formula; symmetry; system; method; remark; result
single manganese atom on the (211) face of molybdenum; -; -; RPBE; the same calculation in r2SCAN+rVV10 missed its lab check on metal adatoms; adsorption energy from the free atom (negative if bound) -3.185 eV
B4 zinc(II) oxide; -; Mg–Li defect pair (Mg_Zn–Li_Zn), charge 0, spin 1/2, about Cs symmetry, nucleus: Li with 3 O at 1.88 to 1.89 Å, part of the defect, 2.5 Å from the atom with the most spin; r2SCAN on HSE06 geometries; -; "isotropic ⁷Li hyperfine coupling a -1.81 MHz; axial ⁷Li hyperfine coupling b (A∥ = a + 2b) 0.69 MHz; quadrupole coupling eQVzz/h of ⁷Li -0.32 MHz; net spin on the atom (in its Voronoi cell) -0.001 electrons"
hexagonal lanthanum(III) oxide; -; vacancy–Sr defect pair (V_O–Sr_La), charge 0, spin 1/2, on the O site with 6 La at a mean 2.73 Å, about Cs symmetry, nucleus: La with 6 O at 2.30 to 2.76 Å, 3.93 Å from the atom with the most spin, mean of 2 alike; PBEsol on HSE06 geometries; the isotropic part lacks core polarization; "isotropic ¹³⁹La hyperfine coupling a 162 MHz; axial ¹³⁹La hyperfine coupling b (A∥ = a + 2b) 21.3 MHz"
MFM capacitor at 0 V (ferroelectric: Pca21 Hf₀.₅Zr₀.₅O₂ (001), both electrodes: Si-terminated CoSi₂ (001)); -; 8 cation planes thick, ordered alloy, fluorite-type CoSi2 strained to fit the film, abrupt single-domain model, polarization counted from cubic fluorite, with 1 O added for each outermost cation at its top interface, polarized away from the top interface; RPBE on r2SCAN+rVV10 geometries; "not checked against measurements; the electrode is strained by up to 5.1%"; out-of-plane electric field in the film (negative if it opposes the polarization) 0.4 MV/cm
the reaction SiCl3F* → SiCl2F* + Cl* on Si/Ti-terminated C54-TiSi2(131) (axes a < b < c); -; -; RPBE//rev-vdW-DF2; the reactant is unbound in this method, so this means little; activation barrier from the adsorbed reactant 0.28 eV
4H-SiC; P63mc; vacancy of C next to a vacancy of Si, in its lowest form at each charge; DD-r2SCAN; not checked against measurements; "relaxation volume (charge -1, Fermi level at the valence band top) -0.3 Å³; relaxation volume (charge -1, Fermi level at the conduction band bottom) -0.7 Å³; slope of the formation energy with tensile biaxial strain in the (001) plane (charge -1, Fermi level at the valence band top) 85 meV/%; slope of the formation energy with tensile strain under uniaxial stress along [100] (charge -1, Fermi level at the valence band top, minimum over orientations) -12 meV/%; slope of the formation energy with tensile strain under uniaxial stress along [100] (charge -1, Fermi level at the valence band top, maximum over orientations) 57 meV/%"
ordered Hf₀.₅Zr₀.₅O₂; No. 7; Y–Ta defect pair (Y_Zr–Ta_Hf), polar orthorhombic phase, Hf and Zr in alternate (001) planes, charge +1, spin 1/2, about C1 symmetry, nucleus: O with 2 Hf at 2.11 to 2.16 Å, 1 Y at 2.38 Å and 1 O at 2.39 Å, with the most spin; HSE06; a lower, rearranged state exists; "principal ¹⁷O hyperfine value (smallest in size) 52.6 MHz; principal ¹⁷O hyperfine value (middle in size) 54.0 MHz; principal ¹⁷O hyperfine value (largest in size) -258 MHz; core-polarization part of the isotropic ¹⁷O hyperfine coupling 88.8 MHz"
polar orthorhombic Hf₀.₅Zr₀.₅O₂ (space group 29) with cation-site Be at 3.12% and compensating O vacancies on 1.56% of the O sublattice; -; in-plane lattice fixed to the polar phase's (111) plane at -2% biaxial strain, most stable orientation of this phase, one Zr₁₆Hf₁₅BeO₆₃ special quasirandom structure; r2SCAN+rVV10; -; "volume per cation site 32.79 Å³; mean in-plane stress (positive if tensile) -6.6 GPa"
NiCl2(10-14) with one added NiCl2 unit; -; reaction Ni* + Cl* + CH3OH(g) → Ni(OCH3)* + HCl(g) at the added Ni atom (originally bonded to 4 Cl), 1.44 nm² cell; HSE06-D3(BJ)//r2SCAN+rVV10; not checked against measurements; reaction energy of the ligand's uptake 0.40 eV
PSG with a 1:8 P:Si atomic ratio (modeled as Si₃₂P₄O₇₄); -; reaction P=O + H2 → P(H)-OH of one molecule with one P=O bond, at one 1.45 Å bond picked for a low product, with the attacked P bonded to 4 O, and the double bond's O to 1 P, before the molecule comes; r2SCAN+rVV10; the glass is a bond-switching model; "Bader charge of the attacked P 3.77 e; Bader charge of the double bond's O -1.46 e"
TaC; Fm-3m; Be migration by the vacancy mechanism, on Ta's site, paired with a vacancy of Ta; optB86b-vdW on r2SCAN geometries; "the same calculation in r2SCAN missed its lab check; the lowest pair isn't fully relaxed"; activation energy of diffusion at a fixed vacancy concentration 4.25 eV
amorphous Ta₂O₅ slab terminated with OH at an areal density of 4.7 nm⁻²; -; etch step *Ta + *OH + HF(g) + NH3(g) → *Ta-F + H2O(g) + NH3(g) (HF turning OH into H2O, with NH3 as the proton's relay), at a site with one Ta that starts bonded to O at 1.88, O at 1.89, O at 1.90, O at 1.91 and O at 2.05 Å, 1.27 nm² cell; RPBE//r2SCAN+rVV10; "not checked against measurements; a higher saddle may lie on the way; one patch of a glass that a learned potential made; the saddle covers only a later part of the step; the surface is metastable, as it has a lower form"; "activation barrier (from the start of the path) -0.03 eV; transition-state energy (relative to the separated reactants) -1.09 eV"
interstitial H in non-crystalline In-W oxide of metal ratio In:W = 5:1; -; q = +1, hydroxyl site: O coordinated by In (2.20 Å), In (2.22 Å), In (2.48 Å), next O 1.88 Å away from H; r2SCAN; "a learned potential made the glass; this method's wavenumbers just missed their lab check"; "harmonic O-H stretch wavenumber 3490 cm-1; O-H bond length 0.979 Å; Bader charge of H 0.61 e"
amorphous mixed oxide of indium, gallium and zinc in the atomic proportions 3:2:1; -; "O atom (bonded to 2 In and 1 Ga; to 2 In, 1 Ga and 1 Zn without the defect; 2.59 Å from the defect) at an O vacancy holding one H (charge -1; as H on metal; the missing O was bonded to 1 In, 1 Ga and 1 Zn; nearest metals In at 1.7 Å, Ga at 1.8 Å, Ga at 2.7 Å, Ga at 3.1 Å and In at 3.7 Å)"; r2SCAN; "such values missed their lab check; a learned potential made the glass; metals trap two of the electrons, and in HSE06 such forms are almost never as stable as charge +1; includes a lasting rearrangement of the glass"; "quadrupole coupling C_Q of ¹⁷O 4.77 MHz; field-gradient asymmetry η 0.65"
wurtzite beryllia; -; interstitial Pt atom; DD-RSH-CAM; -; distance from the Pt atom to its nearest neighbour, Be (charge -4) 2.02 Å
ligand substitution [Sn(NO₃)(H₂O)₃]⁺ + NO₃⁻ → [Sn(NO₃)₂(H₂O)₂] + H₂O in aqueous solution; -; ligand, in any protonation state: nitrate; ωB97M-V/SMD//B3LYP-D4 with no outer waters; "this method missed its lab check; the method's mean absolute error on like measurements is 9.3 log units"; "log10 of the binding constant at 25 °C 1.7; standard Gibbs energy of reaction at 25 °C -9.7 kJ/mol"
gaseous CoCl2(py); -; name: dichloro(pyridine)cobalt; G0W0@ωB97X-D3(BJ)//ωB97X-D3(BJ); not checked against measurements; "binding energy of occupied level 7 (counted from the highest, with levels of like energy grouped) 10.9 eV; binding energy of occupied level 8 (counted from the highest, with levels of like energy grouped) 10.9 eV; binding energy of occupied level 9 (counted from the highest, with levels of like energy grouped) 11.0 eV; binding energy of occupied level 10 (counted from the highest, with levels of like energy grouped) 11.3 eV; binding energy of occupied level 11 (counted from the highest, with levels of like energy grouped) 11.4 eV; binding energy of occupied level 12 (counted from the highest, with levels of like energy grouped) 11.4 eV"
amorphous mixed oxide of indium, gallium and zinc in the atomic proportions 3:1:1; -; "O atom (bonded to 2 In, 1 Ga and 1 Zn; 3.56 Å from the defect) at an O vacancy (charge +2; the missing O was bonded to 2 In and 2 Zn; nearest metals Zn at 2.2 Å, In at 2.5 Å, Zn at 2.6 Å, In at 2.7 Å and Zn at 3.6 Å)"; r2SCAN; "such values missed their lab check; a learned potential made the glass"; "quadrupole coupling C_Q of ¹⁷O 2.74 MHz; field-gradient asymmetry η 0.73"
SiH₂Cl₂* scission to SiHCl₂* + H* over Ni-terminated δ-phase Ni₂Si (100) (lattice axes b < a < c) carrying 5.7 preadsorbed CO per nm²; -; 1.05 nm² of surface per periodic cell; RPBE//rev-vdW-DF2; "the layer rearranges into a higher form than its reference, and a lower one may exist; an adsorbed state may be short-lived"; activation barrier from the adsorbed reactant 0.06 eV
6-layer WS₂ stacked AbA BcB CaC BcB AbA BcB from bottom to top; -; stacking written from the bottom layer up, anion sites capitalized; LDA; not checked against measurements; "mean electrostatic potential at layer 2's atoms minus layer 1's (from the bottom) -67.1 mV; mean electrostatic potential at layer 3's atoms minus layer 2's (from the bottom) -77.8 mV; mean electrostatic potential at layer 4's atoms minus layer 3's (from the bottom) 77.3 mV; mean electrostatic potential at layer 5's atoms minus layer 4's (from the bottom) 78.3 mV; mean electrostatic potential at layer 6's atoms minus layer 5's (from the bottom) -90.7 mV"
osmium monosilicide; No. 221; freestanding 1.03 nm thick membrane with (100) surface orientation, made, 7 atomic planes, top and bottom surfaces terminated by silicon; RPBE on rescaled r2SCAN geometries; functionals differ widely on its moments; largest atomic magnetic moment 0.00 μB
α-AlF3(01-12) with one added AlF3 unit; -; ligand transfer F* + AlCl3 → Cl* + AlFCl2, which hands Cl to the added Al atom (originally bonded to 5 F), 1.92 nm² cell; transition-state theory on r2SCAN+rVV10; "this method missed its lab check on barriers; a higher saddle may lie on the way; a lower path may exist; the barrier may be largely the molecule's release from another site; the products lie above the transition state"; "log10 of the rate constant of crossing the barrier in s⁻¹ (from the adsorbed state, 150 °C) -9.7; log10 of the rate constant of crossing the barrier in s⁻¹ (from the adsorbed state, 250 °C) -5.2; log10 of the rate constant of crossing the barrier in s⁻¹ (from the adsorbed state, 350 °C) -2.1"
amorphous gallium zinc oxide with an atomic Ga:Zn ratio of 2:1; -; "O atom (bonded to 2 Ga and 1 Zn; 3.86 Å from the defect) at an O vacancy (charge +2; the missing O was bonded to 2 Ga and 1 Zn; nearest metals Ga at 2.1 Å, Zn at 2.1 Å, Ga at 2.5 Å, Zn at 2.8 Å and Ga at 3.1 Å)"; LAK on r2SCAN geometries; "such values missed their lab check; a learned potential made the glass; includes a lasting rearrangement of the glass"; quadrupole coupling C_Q of ¹⁷O 5.08 MHz
heavily antimony-doped ZnSe (F-43m, 1.4×10²¹ dopant atoms/cm³ on 6.25% of the selenium sites); -; neutral dopants arranged periodically, fixed undoped r2SCAN cell, without spin-orbit interaction; HSE06 on r2SCAN geometries; "not checked against measurements; unreliable, as the coarse k-mesh may polarize the carriers falsely; its carriers are neither clearly free nor bound"; "magnetic moment per dopant 1 μB; magnetic moment on Sb 0.35 μB; magnetic moment on Sb's neighbors 0.09 μB"
bare tetragonal SrTiO3(001), SrO-ended; -; ordered monolayer of the sulfonic acid C8H18O3S (R-SO3H → RSO3* + H*, R = octyl, H* on a surface anion), areal density 3.3 nm⁻², 1-molecule supercell; optB88-vdW on rev-vdW-DF2 geometries; not checked against measurements; reaction energy per molecule (from the uncoated surface and the gas, negative if favourable) -3.81 eV
β-silicon nitride; -; Rh-for-Si substitution, charge -1, spin 1, about C1 symmetry, nucleus: N with 2 Si at 1.67 to 1.68 Å and 1 Rh at 1.91 Å, 1.91 Å from the atom with the most spin; r2SCAN on HSE06 geometries; in a test radical the isotropic part was over 25% off the all-electron value; "isotropic ¹⁴N hyperfine coupling a 9.71 MHz; axial ¹⁴N hyperfine coupling b (A∥ = a + 2b) -2.55 MHz"
aqueous complex-formation reaction Fe(NO₃)(H₂O)₅⁺ + NO₃⁻ = Fe(NO₃)₂(H₂O)₃⁰ + 2 H₂O; -; ligand, in any protonation state: nitrate; r2SCAN-D4/SMD//B3LYP-D4 with no outer waters; "the same calculation in ωB97M-V/SMD missed its lab check; the method's mean absolute error on like measurements is 10.1 log units"; log10 of the binding constant at 25 °C 4.3
HfF₄(1̄11); -; reaction Hf(OCH3)3* + F* + Si(CH3)3(OCH3)(g) → Hf(OCH3)4* + SiF(CH3)3(g) at a top Hf atom (originally bonded to 6 F), simulation cell with a 1.78 nm² cross-section parallel to the surface; HSE06-D3(BJ)//r2SCAN+rVV10; "not checked against measurements; a state may be metastable"; reaction energy of the ligand's uptake -0.03 eV
gaseous BCpMe2; -; name: (cyclopentadienyl)dimethylborane; ωB97M-V//ωB97X-D3(BJ); not checked against measurements; "vertical ionization energy 8.33 eV; adiabatic ionization energy 7.98 eV; adiabatic electron affinity 0.04 eV; anion vertical detachment energy 0.70 eV"
ligand-exchange pathway from CoCl₂ + Al(C₂H₅)₃ to Co(C₂H₅)Cl + Al(C₂H₅)₂Cl in the gas phase; -; -; ωB97X-D3(BJ); -; "reaction entropy at 298 K and 1 bar 25.0 J/(mol K); zero-point contribution to the reaction enthalpy -0.1 kJ/mol"
hydrolytic cleavage of the germanium–silicon bond of the SiGe model compound GeH₂(SiH₃)-SiH₃ by H2O in an aqueous medium; -; microsolvated by 6 additional waters, in pure water, direct adduct-free channel; ωB97M-V/SMD//B3LYP-D4; "this method missed its lab check; no saddle was found, so a constrained structure stands in for it"; Gibbs energy of the first transition state relative to the separated reactants (Ge-O forms, Ge-Si breaks and 2 H transfers, 25 °C) 191.1 kJ/mol
c-silicon; -; Te–Sb defect pair (Te_Si–Sb_Si), charge 0, spin 1/2, about C3v symmetry, nucleus: Sb with 3 Si at 2.54 Å and 1 Te at 3.25 Å, part of the defect, 4.05 Å from the atom with the most spin; PBEsol on HSE06 geometries; the cell is far too small for this state; "quadrupole coupling eQVzz/h of ¹²¹Sb 157 MHz; net spin on the atom (in its Voronoi cell) 0.008 electrons"